Calculated properties

pristine ruthenium (0001) substrate, C atom (bonded to 3 H and C; one of 4 alike) of intact adsorbed SiH2(NEt2)2, at a coverage of 0.63/nm²; PBEsol ΔSCF on r2SCAN+rVV10 geometries (remark: its lab check passed, but had no case like this; at best metastable, as a reacted form is lower); core-level C 1s binding energy (from the Fermi level, calibrated to one measured line) 284.08 eV
α-quartz SiO2(10-10) with 7.6 × 10¹⁴ vicinal silanols cm⁻², etch step (*O)3Si(OH) + H2O(g) + H2O(g) → (*O)2Si(OH)2 + *OH + H2O(g) (H2O breaking the Si-O back bond, with a second H2O as the proton's relay), 1.31 nm² surface cell; r2SCAN+rVV10 (remark: this method missed its lab check on barriers; a better way to the gas may need less; a lower path may exist); overall barrier (largest rise from any state to a later one, desorption included) 3.00 eV
amorphous In-Ga oxide (In:Ga = 1:1), In atom (bonded to 6 O; 3.43 Å from the defect) at interstitial H (charge +1; as a hydroxyl; nearest metals Ga at 2.5 Å, In at 2.6 Å, In at 2.9 Å, Ga at 3.1 Å and Ga at 3.2 Å); LAK on r2SCAN geometries (remark: such values missed their lab check, which had only other elements; a learned potential made the glass); quadrupole coupling C_Q of ¹¹⁵In 205 MHz
hydroxylated m-HfO2(-111) slab carrying 2.3 terminal OH and 2.3 bridging OH groups per square nanometre, reaction O-SiH3* + H2O → O-SiH2(OH)* + H2 (co-reactant's ligand exchange; following O-H* + SiH3(NiPr2) → O-SiH3* + HNiPr2; the grafted Si is bonded to two O of the surface), 1.31 nm² supercell; rev-vdW-DF2//r2SCAN+rVV10 (remark: not checked against measurements; a state may be no true minimum); reaction energy (from the separated reactants to the adsorbed products, before desorption) -1.80 eV; desorption energy of the gaseous product 0.14 eV
aqueous conversion of [Ba(C2H7O7P2)(H2O)6]⁺ (dodecahedral, singlet, ligand bound by 2 phosphoryl O, protonated at alcohol O and phosphoryl O ×3) to [Ba(C2H7O7P2)(H2O)5]⁺ (dodecahedral, singlet, ligand bound by 1 alcohol OH and 2 phosphoryl O, protonated at coordinated alcohol O and phosphoryl O ×3), balanced by liquid water; ligand, in any protonation state: 1-hydroxyethane-1,1-diphosphonate; PBE0-D3(BJ)/SMD//B3LYP-D4 with no outer waters (remark: not checked against measurements); standard Gibbs energy change at 25 °C 1.6 kJ/mol
AlN(0001), with three F for every four top Al atoms, surface F atom (bonded to Al; 0.1 Å below the adsorbate-free surface's top heavy atom; one of 3 alike) beside reacted HBr (split into Br (on Al) and H (on F)), coverage 1.00 per nm²; r2SCAN ΔSCF on r2SCAN+rVV10 geometries (remark: its lab check passed, but had no case like this; the slab has an unscreened polarization field; the slab's own field lowers the top's lines by roughly 0.55 eV against the substrate's; other products may be lower); core-level F 1s binding energy (from the vacuum level of the adsorbate-free surface, calibrated to one measured line) 690.46 eV
In-Ga-Zn oxide (amorphous, 10:1:1 metal atomic ratio), O atom (bonded to 2 In and 1 Ga at 1.82 to 2.16 Å), melt-quench model no. 5, without defects; LAK on r2SCAN geometries (remark: such values missed their lab check; a learned potential made the glass); quadrupole coupling C_Q of ¹⁷O 4.76 MHz
hydroxylated (-111) face of monoclinic-phase ZrO2 bearing 4.5 bridging OH groups per square nanometer, N atom (in C16H41HfN4; bonded to H, 2 C and Hf; donating an H bond to O) of reacted Hf(NEt2)4 (turned into C16H41HfN4 (with H from the slab, on O)), at a coverage of 0.56/nm²; r2SCAN+rVV10 (remark: other products may be lower); bond length N-H 1.04 Å; shortest bond length N-C 1.48 Å; longest bond length N-C 1.49 Å; bond length N-Hf 2.40 Å; hydrogen-bond length from H to its acceptor (donated to O) 1.79 Å; height above the adsorbate-free surface's top heavy atom 2.2 Å
Ag interstitial in a-Zr2Al2O7, total charge 0, sample mean over the set of cells; HSE06 on r2SCAN geometries (remark: not checked against measurements; a learned potential made the glass; charge or spin leaves the guest in some cells); barrier to migrate 10 Å from its lowest site 2.35 eV
clean (010) face of orthorhombic NiSi (Pnma, shortest axis b), Cl atom (in Cl4W; bonded to W, and to Ni of the surface; Cl-W 2.35 Å, Cl-surface Ni 2.43 Å) of reacted WCl5 (split into Cl4W (on Ni and Si) and Cl (on Si)), at a coverage of 0.89/nm²; r2SCAN ΔSCF on r2SCAN+rVV10 geometries (remark: its lab check passed, but had no case like this; the thin slab distorts; the surface is metastable, as it has a lower form; other products may be lower); core-level Cl 2p3/2 binding energy (from the Fermi level, calibrated to one measured line) 198.55 eV
rutile-structured TiO2 with Ti-site co-substitution of 2 Al and 1 Mo per 8-f.u. supercell, minimum-energy configuration among those tried, relaxed to σ = 0, SG C2, ideal rutile axes a ≤ b, one domain, 0 K, constant strain; PBEsol (remark: the same calculation in r2SCAN+rVV10 missed its lab check; functionals give different space groups; the cell is polar, so this may be a frozen ferroelectric's response; undoped rutile TiO2 comes out much too soft); mean static permittivity 106; static permittivity along a 125; static permittivity along b 125; static permittivity along c 68.4
H12Si108 model of a-Si:H with 10% H, reaction Si-H + HCl → Si-Cl + H2 of one molecule with one Si-H bond, one bond, 1.49 Å, low-TS site, attacked Si: H 1.49 Å, Si 2.40 Å, Si 2.44 Å, Si 2.47 Å, leaving H: 1 Si; transition-state theory on r2SCAN+rVV10 (remark: not checked against measurements; a learned potential made the glass; other bonds change too; may be several orders of magnitude too high; the highest of 2 saddles; a higher saddle may lie on the way; no tunnelling or back reaction); log10 of the rate constant in s⁻¹ (once the molecule is beside the bond, 25 °C) -4.8
a-InZnO (In:Zn = 5:1), O atom (bonded to 1 In and 3 Zn; 2.91 Å from the defect) at two interstitial H from a split H2 (charge 0; as one H on metal and a hydroxyl; the metals nearest to either H are In at 1.8 Å, Zn at 2.3 Å, In at 2.6 Å, In at 2.8 Å and In at 3.2 Å); r2SCAN (remark: such values missed their lab check; a learned potential made the glass; the sign means little, as η is near 1); quadrupole coupling C_Q of ¹⁷O -1.56 MHz; field-gradient asymmetry η 0.99
(111) facet of CaF2, reaction Ca* + 2 F* + 2 pyridine(g) → Ca vacancy + CaF2(py)2(g) (py = pyridine) at a top Ca atom (originally bonded to 7 F), 1.52 nm² surface cell; HSE06-D3(BJ)//r2SCAN+rVV10 (remark: not checked against measurements); overall reaction energy per atom removed 4.42 eV
the reaction ZrI4* + AlCl2* → AlCl2I* + ZrI3* on Al-terminated D023-ZrAl3(110); harmonic transition-state theory on rev-vdW-DF2 (remark: this method missed its lab check on barriers); log10 of the forward rate constant in s⁻¹ (200 °C, per site at unit coverages) 8.3; log10 of the forward rate constant in s⁻¹ (300 °C, per site at unit coverages) 9.0; log10 of the forward rate constant in s⁻¹ (400 °C, per site at unit coverages) 9.6; log10 of the backward rate constant in s⁻¹ (300 °C, per site at unit coverages) 10.6
hydrogen-terminated silicon (111) surface (one H per topmost atom) after uptake of 3.5 HCl per square nanometer, recoil ejection of Cl from the surface, primary knock-on atom Cl in the topmost position, 1 Cl–Si bond to the slab, directed along the normal toward vacuum, 1.15 nm² cell, 0 K; r2SCAN molecular dynamics (remark: not checked against measurements); outward kinetic energy left to the Cl3Si once it has escaped (estimated after a recoil of 4.271 eV) 0.13 eV; outward kinetic energy left to the Cl3Si once it has escaped (estimated after a recoil of 4.506 eV) 0.26 eV; outward kinetic energy left to the Cl3Si once it has escaped (estimated after a recoil of 5.015 eV) 0.42 eV; outward kinetic energy left to the Cl3Si once it has escaped (estimated after a recoil of 5.582 eV) 0.48 eV; outward kinetic energy left to the Cl3Si once it has escaped (estimated after a recoil of 6.107 eV) 0.61 eV; outward kinetic energy left to the Cl3Si once it has escaped (estimated after a recoil of 6.443 eV) 0.37 eV